Crystal	Symmetry	Functional	Result
orthorhombic ScCoAl	Amm2, orthorhombic	r2SCAN	normalized volume derivative of the magnetic moment, (V/M)(dM/dV) 3.03; hydrostatic bulk modulus 108 GPa
tetragonal Ca8As5Se	I-4, tetragonal	r2SCAN+rVV10	theoretical E_gap 0.00 eV
orthorhombic Rh2Ir3Pt2	Cmmm, orthorhombic	r2SCAN	mean ε2 over 800–2500 nm (interband only, no Drude term) 106
LaGa2Bi	P4/mmm	r2SCAN+rVV10	N(E_F) with SOC 0.29 per eV per atom
monoclinic Cs3PrY2Se6	C2/m, monoclinic	r2SCAN+rVV10	energy separation ΔE to the next valence band 0.00 eV
cubic Y4Rh7Bi6	Im-3m, cubic	r2SCAN	second-order elastic constant C11 182 GPa; second-order elastic constant C12 85.7 GPa; second-order elastic constant C44 51.3 GPa
monoclinic C4H16I4N2O2Pb	P21/c, monoclinic	r2SCAN+rVV10	average volume of nitrogen atoms by Bader partitioning 12.9 Å³; average volume of hydrogen atoms by Bader partitioning 4.8 Å³; average volume of lead atoms by Bader partitioning 26.5 Å³; average volume of carbon atoms by Bader partitioning 7.8 Å³; average volume of oxygen atoms by Bader partitioning 16.5 Å³; average volume of iodine atoms by Bader partitioning 50.7 Å³
Ca2ZrMoO6	P-1	r2SCAN+U	spacing between the uppermost valence band and the next one of like spin 0.07 eV
monoclinic CaLaPtGe2	C2/m, monoclinic	r2SCAN	second-order elastic constant C46 1.8 GPa
monoclinic Cu7Ag	C2/m, monoclinic	r2SCAN	bare intraband plasma frequency ħω_p 8.71 eV; plasmonic FOM (−Re ε/Im ε) at 633 nm 1.4; solar absorptance at zero transmittance 18 %; visible transmittance T_vis at a film thickness of 10 nm 41 %; mean ε2 over 800–2500 nm (interband only, no Drude term) 2.5
rhombohedral SrMg2Ag9	R-3m, rhombohedral	r2SCAN	intraband plasma frequency 5.48 eV; rms band velocity at the Fermi level 8.77 ×10⁵ m/s; product of resistivity and mean free path 15.1 ×10⁻¹⁶ Ω m²; smallest principal plasma frequency 4.90 eV; maximum plasma frequency 6.48 eV; resistivity scaling figure of merit ρλ for the best axis 11.4 ×10⁻¹⁶ Ω m²
monoclinic TlOsTaO6	Cm, monoclinic	r2SCAN	electron band mass 6.00 mₑ
cubic MoCrFe4	F-43m, cubic	r2SCAN	total magnetic moment per atom 1.99 μ_B/atom
monoclinic KSnSbTe3	P21/m, monoclinic	r2SCAN+rVV10	zz component of the K electric-field-gradient tensor in its principal axis system -0.82 ×10²¹ V/m²; quadrupole asymmetry parameter for potassium 0.15; abs(C_Q) for K 1.20 MHz; frequency of the uppermost K NQR line 0.600 MHz; zz component of the Sn electric-field-gradient tensor in its principal axis system -9.53 ×10²¹ V/m²; quadrupole asymmetry parameter for tin 0.01
Na3Mg2MoO6	C2/m	r2SCAN+U	average spin moment per Mo atom including induced moments 1 Bohr magnetons
monoclinic BaNi2Sb2	C2/m, monoclinic	r2SCAN	absorption cross section per unit volume of a small sphere in water from 400 to 700 nm 22 μm²/μm³; absorption cross section per unit volume of a small sphere in water from 700 to 1350 nm 7.6 μm²/μm³